scalar-relativistic r²SCAN run on V + Ga system (two neutral atoms in free space), lowest electronic state found, head-on collision, by centre-of-mass energy (remark: not checked against measurements; r2SCAN's free V atom has a configuration that isn't the lowest in CCSD(T)) finished: closest-approach distance at 1 eV = 1.852 Å, closest-approach distance at 3 eV = 1.734 Å, closest-approach distance at 10 eV = 1.509 Å, closest-approach distance at 30 eV = 1.257 Å, closest-approach distance at 100 eV = 0.987 Å